Simulation summary

Random substitution of tantalum by silicon in Ta₂N (P3̄m1) (3.0 per 100 lattice sites, or 5% of the Ta sites, atoms at rest, averaged over directions) was studied in PBEsol + Kubo-Greenwood (remark: not checked against measurements; many defects may have changed form on relaxing), where its residual (zero-temperature) resistivity equals 38.8 μΩ cm and its residual resistivity per unit defect concentration equals 13 μΩ cm per % of sites.
Within r2SCAN + Kubo-Greenwood on PBEsol geometries, random substitution of aluminum by ruthenium in Ru₂Al₃ (I4/mmm) (6.0 per 100 lattice sites, or 10% of the Al sites, atoms at rest, averaged over directions) (remark: not checked against measurements; run without spin, though such a defect may be magnetic) is found to have a residual (zero-temperature) resistivity of 186 μΩ cm and a residual resistivity per unit defect concentration of 31 μΩ cm per % of sites.
Randomly placed C atoms on Si sites in WSi2 (I4/mmm) (12.2 per 100 lattice sites, or 18% of the Si sites, atoms at rest, averaged over directions) was studied in LDA + Kubo-Greenwood on PBEsol geometries (remark: not checked against measurements; the host has few or slow carriers, so it may be off severalfold; the lattice partly rebuilt itself on relaxing; a cell changed shape, which a film might not allow; some light atoms bonded to each other), where its residual (zero-temperature) resistivity equals 164 μΩ cm and its residual resistivity per unit defect concentration equals 13 μΩ cm per % of sites.
Random substitution of tantalum by aluminum in TaN (P6̄m2) (2.9 per 100 lattice sites, or 6% of the Ta sites, atoms at rest, averaged over directions) was studied in r2SCAN + Kubo-Greenwood on PBEsol geometries (remark: not checked against measurements; over 15% unsure, as the sampled cells differ; unreliable and perhaps mostly an artifact, as the method gives even the perfect crystal a sizable resistivity; the host has few or slow carriers, so it may be off severalfold), where its residual (zero-temperature) resistivity equals 442 μΩ cm and its residual resistivity per unit defect concentration equals 150 μΩ cm per % of sites.
Vacancies created by randomly removing Rh atoms in Rh₂Si (Pnma) (6.2 per 100 lattice sites, or 9% of the Rh sites, atoms at rest, averaged over directions) was studied in LDA + Kubo-Greenwood on PBEsol geometries (remark: not checked against measurements; may be somewhat high, as the method gives the perfect crystal a resistivity too; the perfect host distorts too), where its residual (zero-temperature) resistivity equals 118 μΩ cm and its residual resistivity per unit defect concentration equals 19 μΩ cm per % of sites.
Within LDA + Kubo-Greenwood on PBEsol geometries, random substitution of silicon by phosphorus in NiSi (Pnma) (6.2 per 100 lattice sites, or 12% of the Si sites, atoms at rest, averaged over directions) (remark: not checked against measurements; the extrapolation to zero broadening is over 20% unsure) is found to have a residual (zero-temperature) resistivity of 13.4 μΩ cm and a residual resistivity per unit defect concentration of 2.1 μΩ cm per % of sites.
Random substitution of carbon by hydrogen in TiC (Fm3̄m) (12.0 per 100 lattice sites, or 24% of the C sites, atoms at rest, averaged over directions) was studied in LDA + Kubo-Greenwood on PBEsol geometries (remark: not checked against measurements), where its residual (zero-temperature) resistivity equals 202 μΩ cm and its residual resistivity per unit defect concentration equals 17 μΩ cm per % of sites.
Within PBEsol + Kubo-Greenwood, randomly placed interstitial O atoms in Ru (P63/mmc) (6.2 per 100 lattice sites, atoms at rest, averaged over directions) (remark: not checked against measurements) is found to have a residual (zero-temperature) resistivity of 41.7 μΩ cm and a residual resistivity per unit defect concentration of 6.7 μΩ cm per % of sites.
Within LDA + Kubo-Greenwood on PBEsol geometries, randomly placed P atoms on Si sites in TiSi2 (Fddd) (11.9 per 100 lattice sites, or 18% of the Si sites, atoms at rest, averaged over directions) (remark: not checked against measurements; over 15% unsure, as the sampled cells differ; the extrapolation to zero broadening is over 20% unsure) is found to have a residual (zero-temperature) resistivity of 17.2 μΩ cm and a residual resistivity per unit defect concentration of 1.4 μΩ cm per % of sites.
Vacancies created by randomly removing Al atoms in Al₃Sc (Pm3̄m) (2.9 per 100 lattice sites, or 4% of the Al sites, atoms at rest, averaged over directions) was studied in LDA + Kubo-Greenwood on PBEsol geometries (remark: not checked against measurements), where its residual (zero-temperature) resistivity equals 29.9 μΩ cm and its residual resistivity per unit defect concentration equals 10 μΩ cm per % of sites.
Within LDA + Kubo-Greenwood on PBEsol geometries, randomly placed Si atoms on Co sites in CoSi (P213) (12.0 per 100 lattice sites, or 24% of the Co sites, atoms at rest, averaged over directions) (remark: not checked against measurements; the lattice partly rebuilt itself on relaxing; a cell changed shape, which a film might not allow; not fully relaxed) is found to have a residual (zero-temperature) resistivity of 249 μΩ cm and a residual resistivity per unit defect concentration of 21 μΩ cm per % of sites.
Within r2SCAN + Kubo-Greenwood on PBEsol geometries, vacancies created by randomly removing Si atoms in ZrSi₂ (Cmcm) (11.8 per 100 lattice sites, or 18% of the Si sites, atoms at rest, averaged over directions) (remark: not checked against measurements) is found to have a residual (zero-temperature) resistivity of 217 μΩ cm and a residual resistivity per unit defect concentration of 18 μΩ cm per % of sites.